Simulation summary

a-SiO2 surface, OH coverage 4.1 nm⁻², etch step (*O)2Si(OH)2 + H2O(g) + H2O(g) → (*O)Si(OH)3 + *OH + H2O(g) (H2O breaking the Si-O back bond, with a second H2O as the proton's relay), at a site where one Si atom starts bonded to O at 1.60, O at 1.63, O at 1.64, O at 1.64 Å, 1.45 nm² cell by rev-vdW-DF2//r2SCAN+rVV10 (remark: r2SCAN+rVV10 missed its lab check on barriers; a higher saddle may lie on the way; one patch of a glass that a learned potential made; one site of one small amorphous model; the surface is metastable, as it has a lower form) -> activation energy Ea, referenced to the adsorbed state 1.17 eV, energy of the transition state relative to the isolated reactants -0.08 eV
Br-covered Si(001)-2×1, reaction H(g) + Br* → HBr(g) (abstraction by a radical) at a surface Si atom, 2.36 nm² cell by HSE06-D3(BJ)//r2SCAN+rVV10 with a CCSD(T) cluster correction (remark: r2SCAN+rVV10 missed its lab check on barriers) -> Ea (relative to the adsorbed state) 0.31 eV, apparent activation energy (TS relative to the separated reactants) 0.28 eV, reverse barrier height with respect to the products in their adsorbed state 0.85 eV, ΔE‡_overall, largest rise from any state to a subsequent one, desorption step included 0.31 eV
pristine TiN(100), reaction butanal → C4H7O* + H* (by C-H scission, with the H going to the surface's N), 1.16 nm² cell by rev-vdW-DF2//r2SCAN+rVV10 (remark: r2SCAN+rVV10 missed its lab check on barriers; the path was followed in a higher electronic state) -> activation energy Ea referenced to the adsorbed state 1.07 eV, apparent barrier (transition state vs. separated reactants) -0.12 eV
amorphous HfO2 with 6.7 OH per nm², reaction O-H* + MoCl5 → O-MoCl4* + HCl at a full inhibitor layer of 3-hexyne (bound by hexyne + H* → C6H11*; 2.5 per nm²), 1.19 nm² cell by r2SCAN+rVV10 (remark: not checked against measurements; an unconfirmed saddle; one patch of a glass that a learned potential made; the adsorbed precursor is ionized, so this holds only at about one per cell) -> activation energy Ea referenced to the adsorbed state 0.93 eV
2×1-reconstructed Si0.5Ge0.5(100) surface, one Cl per dimer atom, etch step (*Si)2GeCl2 + HCl(g) → (*Si)GeCl3 + *SiH (HCl breaking the Ge-Si back bond; once the site has reacted with 1 Cl2), at a site where one Ge atom starts bonded to Cl at 2.14, Cl at 2.24, Si at 2.37, Si at 2.46 Å, 1.22 nm² cell by RPBE//r2SCAN+rVV10 (remark: r2SCAN+rVV10 missed its lab check on barriers; includes the strain of a crowded layer; one random arrangement of the alloy) -> activation energy Ea, referenced to the adsorbed state 1.51 eV, energy of the transition state relative to the isolated reactants 1.58 eV, Ea,rev 1.70 eV, overall energy barrier (largest energy rise from any state to any later state) 1.58 eV
CuCl2(001) slab, ligand transfer Cl* + HCOOH → HCOO* + HCl, which hands HCOO to a top Cu atom (originally bonded to 4 Cl), 1.67 nm² cell by HSE06-D3(BJ)//r2SCAN+rVV10 (remark: r2SCAN+rVV10 missed its lab check on barriers; a lower magnetic state may exist; its electronic state is in doubt; the saddle may be that of another motion) -> activation energy Ea, referenced to the adsorbed state 2.22 eV, energy of the transition state relative to the isolated reactants 1.99 eV, energy barrier of the back reaction from the adsorbed products 1.40 eV, max_(i<j) (Ej − Ei) along the reaction path, including desorption 2.22 eV
otherwise clean GaAs(001)-c(4×4)α, reaction AsH3(g) + CH3* → AsH2* + CH4(g) (exchange with a surface group; the molecule's H atom bonds to the surface group's C atom, and the rest of the molecule stays on the surface) at a surface Ga atom, a neighbouring As bears H, the dimer is the middle one of its block, 1.28 nm² cell by rev-vdW-DF2//r2SCAN+rVV10 (remark: not checked against measurements) -> Ea (relative to the adsorbed state) 1.33 eV, apparent activation energy (TS relative to the separated reactants) 0.90 eV, reverse barrier height with respect to the products in their adsorbed state 1.16 eV
hydroxylated anatase TiO2(001), OH_t density = 4.7 nm⁻² (t = terminal), reaction O-H* + TiCl4 → O-TiCl3* + HCl (first ligand exchange), 1.28 nm² cell by RPBE//r2SCAN+rVV10 (remark: r2SCAN+rVV10 missed its lab check on barriers; a more strongly bound state lies off this path; other bonds change too) -> Ea (relative to the adsorbed state) 0.15 eV, ΔE‡_overall, largest rise from any state to a subsequent one, desorption step included 0.36 eV
−3.0% in-plane-strained GaN(0001) surface covered with H apart from the reacting site, reaction NH2* + H* → NH3(g) (recombinative desorption) at two neighbouring top atoms (Ga-NH2 and Ga-H), H on three top atoms in four, 0.99 nm² cell by rev-vdW-DF2//r2SCAN+rVV10 (remark: r2SCAN+rVV10 missed its lab check on barriers; the surface rearranged as it relaxed) -> forward reaction barrier, Ea,fwd 1.58 eV, reverse barrier height with respect to the products in their adsorbed state 0.44 eV, ΔE‡_overall, largest rise from any state to a subsequent one, desorption step included 2.75 eV
β-Si3N4(0001) surface terminated with 6.0 OH nm⁻² and 6.0 NH nm⁻², reaction Ru(cymene)(chd) → Ru(cymene)* + chd (Ru(cymene)(chd) = (1,3-cyclohexadiene)(p-cymene)ruthenium), 1.50 nm² cell by ωB97M-V//r2SCAN+rVV10 (remark: r2SCAN+rVV10 missed its lab check on barriers; a lower path may exist; from a constrained structure, not a true saddle; the slab has a lower form) -> activation energy Ea referenced to the adsorbed state 3.42 eV, apparent barrier (transition state vs. separated reactants) 2.40 eV
amorphous MoO3 surface bearing 4.1 OH groups per square nanometer, a model of the native oxide on Mo metal, reaction C6H11O* + H* → C6H12O at a full inhibitor layer of 3-hexyne (bound by hexyne + H* → C6H11*; 2.7 per nm²), 1.46 nm² cell by r2SCAN+rVV10 (remark: this method missed its lab check on layers' densities and losses; one patch of a glass that a learned potential made; the reference surface relaxed to a lower form) -> activation energy (E_act) 1.31 eV, E_rxn, adsorbed final state 0.85 eV, reaction energy to the separated products 2.72 eV, energy required to desorb the gaseous product 1.86 eV
Cu2O(100) surface bearing 5.6 bridging OH groups per nm², representing the native oxide of copper, reaction Ru(C6H6)(chd) → C12H13Ru* + H* (by C-H scission, and then H2O leaves to the gas, taking the surface's OH with it; Ru(C6H6)(chd) = (benzene)(1,3-cyclohexadiene)ruthenium), 1.43 nm² cell by HSE06-D3(BJ)//r2SCAN+rVV10 (remark: r2SCAN+rVV10 missed its lab check on barriers; a lower path may exist) -> activation energy Ea referenced to the adsorbed state 1.70 eV, apparent barrier (transition state vs. separated reactants) 0.62 eV
Ir(111) with a terrace Cl coverage of 5.9 nm⁻², etch step *IrCl2 + *Cl → IrCl3(g) (the Ir is an adatom, and takes Cl from the terrace), 1.02 nm² cell by r2SCAN+rVV10 (remark: not checked against measurements) -> ΔE‡ 0.31 eV, energy barrier of the back reaction from the adsorbed products 0.53 eV
bare amorphous InGaZnO4, reaction AlMe2* → AlMe* + Me* (further dissociation; following AlMe3 → AlMe2* + Me*; the grafted Al is bonded to two O of the surface), 1.16 nm² cell by ωB97M-V//r2SCAN+rVV10 (remark: not checked against measurements; one patch of a glass that a learned potential made) -> forward reaction barrier, Ea,fwd 0.33 eV, reverse reaction barrier 0.89 eV
hydroxylated β-Ga2O3(010), with 5.8 terminal OH and 5.8 bridging OH per nm², reaction O-ZnEt* + H2O → O-Zn(OH)* + C2H6 (co-reactant's ligand exchange; following O-H* + ZnEt2 → O-ZnEt* + C2H6; the grafted Zn is bonded to one O and two OH of the surface), 1.37 nm² cell by r2SCAN+rVV10 (remark: this method missed its lab check on barriers; the barrier may be largely the molecule's release from another site) -> Ea (relative to the adsorbed state) 0.58 eV, apparent activation energy (TS relative to the separated reactants) -0.35 eV, reverse barrier height with respect to the products in their adsorbed state 1.06 eV
amorphous WO3 with an OH density of 4.1 nm⁻², as a model of native W oxide, reaction MoO2Cl2 → MoO2Cl* + Cl*, 1.46 nm² cell by optB88-vdW//r2SCAN+rVV10 (remark: r2SCAN+rVV10 missed its lab check on barriers; one patch of a glass that a learned potential made; the saddle may be that of another motion) -> activation energy Ea referenced to the adsorbed state 0.26 eV, apparent barrier (transition state vs. separated reactants) -0.50 eV
clean Ta(110), etch step HCl(g) → Cl (on 3 Ta) + H (on 3 Ta) (HCl breaking its H-Cl bond), 1.23 nm² cell by r2SCAN+rVV10 (remark: not checked against measurements; no saddle was found) -> Ea from the initial state of the path 0.00 eV
amorphous Al2O3 surface bearing 7.2 OH groups per nm², reaction HfCl4 → HfCl3* + Cl*, 1.11 nm² cell by r2SCAN+rVV10 (remark: this method missed its lab check on barriers; includes a surface proton's move; one patch of a glass that a learned potential made; other bonds change too; the slab has a lower form) -> activation energy Ea referenced to the adsorbed state 0.19 eV
hydroxylated monoclinic ZrO2 (-111) slab, 4.5 bridging OH per nm², etch step *Zr + *OH + HCl(g) → *Zr-Cl + H2O(g) (HCl turning OH into H2O), 1.33 nm² cell by r2SCAN+rVV10 (remark: not checked against measurements; no saddle was found) -> Ea from the initial state of the path 0.00 eV, max_(i<j) (Ej − Ei) along the reaction path, including desorption 1.27 eV